Simulation summary

formula	symmetry	case	functional	result
Hf₂IrPd	Cmcm	-	PET-OMat-S (machine-learned potential)	bulk modulus B 169 GPa
Al₂Si₂S₅O	Cm	-	DFT (PBEsol)	atomic volume 17.4 Å^3/atom
Cs₂Pb₂STe₂	C2/m	neutral lead on the sulfur site, vs. pure elements, 28 atoms/cell	DFT (PBEsol)	formation enthalpy 3.29 eV
CsUAuTe₃(110) slab	Cmcm	12.5 Å thick film	DFT-LDA	magnetic moment per atom 0.33 μB/atom
VMoIr6	P-6m2	neutral Ir vacancy (site 1 of 2), 24-atom cell	DFT (PBEsol)	density of states N(E) averaged over approximately EF ± 0.4 eV 0.576 states/eV per atom
TaAuAg	P4/nmm	-	PET-MAD-S 1.6 (machine-learned potential)	formation energy from the elements -0.07 eV per atom
Nb5WC3	P3m1	Mo substituting for W, 1 in 4	r²SCAN+rVV10	energy of substitution -0.12 eV
In3GaP4	P-4m2	Pb substituting for Ga, 1 in 4	MACE-MPA-0+D3(BJ) (machine-learned potential)	energy of substitution 1.70 eV
tetragonal STO	-	rhenium on the titanium site, sublattice concentration 1/8	DFT (PBEsol)	energy of substitution 5.41 eV
MgHgSi₂P₄	I4̄	-	r²SCAN0	atomic volume 20.6 Å^3/atom
InBi₃Te₄(100) slab	I4/mmm	9.6 Å thick film	DFT (PBEsol)	WF 4.14 eV
BaIn(001) slab	Cmcm	11.0 Å thick film	DFT-LDA	density of states N(E) averaged over approximately EF ± 0.2 eV 0.989 states/eV per atom